Calculated properties

A Ga atom (bonded to 4 O; 3.28 Å from the defect) at interstitial H (charge -1; as H on metal; nearest metals Ga at 1.5 Å, Zn at 2.0 Å, Ga at 3.0 Å, Ga at 3.3 Å and Ga at 3.3 Å) in amorphous Ga-Zn oxide (Ga:Zn = 5:1) was studied in DFT-r2SCAN (remark: such values missed their lab check; a learned potential made the glass; usually not the lowest form at this charge; includes a lasting rearrangement of the glass), where its C_Q(⁷¹Ga) equals 11.6 MHz and its quadrupole asymmetry parameter η equals 0.33. interstitial H near the interfaces of the ZrO2/SiO2/Si(001) structure (a-ZrO2 region, 1.4 Å from interface 3 (second interface of SiO2 with ZrO2), 1×O at q = +1, 2×Zr at q = -1) was studied in DFT-HSE06 (remark: one site in one model; one charge is only metastable; the H stays a proton, with its electrons on the stack's own atoms; this method missed its lab check), where its trap energy E_T − E_V for the +1/0 transition, referenced to the Si valence band equals 1.36 eV, its E_C − E_t (+1/0, Si) equals -0.23 eV, its +1/0 CTL referenced to the VBM of amorphous ZrO2 equals 4.63 eV, its CTL (+1/0) depth below the a-ZrO2 CBM equals 0.43 eV, its +1/0 CTL referenced to the VBM of amorphous SiO2 equals 5.21 eV and its CTL (+1/0) depth below the a-SiO2 CBM equals 2.26 eV. Within rev-vdW-DF2 on r²SCAN+rVV10 geometries, the reaction Si-H + HCl → Si-Cl + H2 of one molecule with one Si-H bond in a-Si:H with 10 at.% H (H12Si108 model) (attack on Si at one representative 1.5 Å bond, its nearest-neighbour distances being 1.50 Å to H and 2.38, 2.39 and 2.41 Å to Si, with the outgoing H attached to 1 Si) (remark: barely checked against measurements; a learned potential made the glass; some cells of the glass have a lower form; probably about 0.2 eV too low, to judge by coupled cluster on molecules) is found to have a TS energy (relative to the isolated molecule and bare glass) of 1.03 eV. Gd_C in 4H-silicon carbide (4H polytype, C k site, charge state +2, 1 unpaired electron, Gd relaxed off-site, free-carrier scattering neglected, defect concentration 1×10²⁰ cm⁻³) was studied in r²SCAN + T-matrix and Boltzmann transport (remark: this method missed its lab check on dopants that give free carriers; the defect's scattering is probably a little low; leaves out scattering by the defect's spin or reorientation), where its average phonon-defect relaxation rate 1/τ at 2 THz, force-constant change only equals 1.1 ns⁻¹, its average phonon-defect relaxation rate 1/τ at 3 THz, force-constant change only equals 18 ns⁻¹, its average phonon-defect relaxation rate 1/τ at 4 THz, force-constant change only equals 210 ns⁻¹, its average phonon-defect relaxation rate 1/τ at 6 THz, force-constant change only equals 120 ns⁻¹, its average phonon-defect relaxation rate 1/τ at 8 THz, force-constant change only equals 210 ns⁻¹ and its average phonon-defect relaxation rate 1/τ at 12 THz, force-constant change only equals 240 ns⁻¹. Within RPBE ΔSCF on r²SCAN+rVV10 geometries, an O atom (bonded to W, and to Rh of the surface) of intact adsorbed WOCl4 on bare Rh(111) (coverage 1.01 per nm²) (remark: not checked against measurements; partly dissociated, with a bond stretched by over 18%; at best metastable, as a reacted form is lower) is found to have an O 1s binding energy shift relative to O bonded to W in gas-phase WOCl4 (work function of the adsorbate-free surface added) of -3.14 eV. Within PBE0-D3(BJ) on r²SCAN+rVV10 geometries, one He atom in a-Y2O3 (min.-energy site, 1 cell, d(center–nearest atom) = 2.35 Å in pristine glass, min. contact d(He···Y) = 2.45 Å) (remark: not checked against measurements; a learned potential made the glass) is found to have a ΔE_sol (free gas → dissolved state, negative if exothermic) of 0.23 eV. the homogeneous gas reaction AlCl3 + GeH3 → AlCl2 + GeH3Cl (abstraction route) was studied in ωB97M-V//ωB97X-D3(BJ) (remark: this method missed its lab check on activation energies), where its activation enthalpy at 298 K relative to the separated reactants on the doublet surface equals 86.6 kJ/mol. AbbA CbbC stacking of GaSe-type In2SSe (S-In-In-Se from the bottom) on GaSe-type In2SSe (Se-In-In-S from the bottom) (stacking written from the bottom layer up, anion sites capitalized) was studied in DFT (LDA) (remark: not checked against measurements), where its valence band maximum with respect to the top-surface vacuum level equals -5.891 eV and its vacuum-aligned CBM (top-side vacuum reference) equals -4.694 eV. Within r²SCAN+rVV10, perovskite SrZrO3 with 2 Y substituting for Sr and 1 Sr vacancy per 8 formula units (unstressed, most stable arrangement identified, Pm space group, pseudo-cubic notation with a ≤ b ≤ c) (remark: not checked against measurements) is found to have a cell parameter a of 4.038 Å, a cell length b of 4.065 Å, a lattice parameter c of 4.076 Å, a cell volume divided by the number of formula units of 66.89 Å³, a mean angle subtended at a shared anion by adjacent octahedral cations of 151.3 degrees and a max(abs(α − 90°), abs(β − 90°), abs(γ − 90°)) of 1.1 degrees. Within r²SCAN ΔSCF on r²SCAN+rVV10 geometries, a Cl atom (bonded to Ge of the surface) of the adsorbed product of the step TiCl4 → TiCl3* + Cl* on Ge(100)-p(2×2) (clean, buckled dimers) (θ = 0.78 nm⁻²) (remark: not checked against measurements; the product may have lower forms) is found to have an E_B(Cl 2p3/2) − E_B(Cl 2p3/2, Cl bonded to Ti in TiCl4 gas) of -3.04 eV, a ΔBE_initial(Cl 2p3/2) vs. Cl bonded to Ti in TiCl4(g) of -1.17 eV and a final-state component ΔE_final of the Cl 2p3/2 shift from Cl bonded to Ti in TiCl4 gas of -1.87 eV. A Zn atom (bonded to 2 C, and to 2 O of the surface) of intact adsorbed ZnEt2 on bare monoclinic HfO2(001) (coverage 0.95 per nm²) was studied in PBEsol ΔSCF on r²SCAN+rVV10 geometries (remark: not checked against measurements; the surface is metastable, as it has a lower form), where its Zn 2p3/2 BE shift referenced to Zn bonded to 2 C in the free diethylzinc molecule equals -1.56 eV. gaseous Co(MeCp) (name: (methylcyclopentadienyl)cobalt) was studied in binary-encounter-Bethe (BEB) theory on G0W0 levels//ωB97X-D3(BJ) (remark: not checked against measurements), where its electron-impact ionisation rate coefficient for Maxwellian electrons at kT = 2 eV equals 1.4e-15 m³/s, its electron-impact ionisation rate coefficient for Maxwellian electrons at kT = 3 eV equals 7.3e-15 m³/s, its electron-impact ionisation rate coefficient for Maxwellian electrons at kT = 5 eV equals 3.5e-14 m³/s and its electron-impact ionisation rate coefficient for Maxwellian electrons at kT = 10 eV equals 1.5e-13 m³/s.